Simulation summary

- OH-terminated α-cristobalite SiO2(101) with 4.9 single Si-OH groups per nm², band of the Si-O stretch of O bonded to Mg and Si (the higher in wavenumber of 2 such; one mode per cell) at the reacting site before the step Mg-O-H* + Hf(NMe2)4 → Mg-O-Hf(NMe2)3* + HNMe2 (earlier: MgCp2 binds at O-H and loses Cp as CpH, then H2O replaces the grafted group's Cp with OH, releasing CpH), slab model with a cell area of 1.6 nm²: rev-vdW-DF2 (remark: other bonds also changed, which the equation doesn't show) mean length of the bonds involved in the stretch 1.586 Å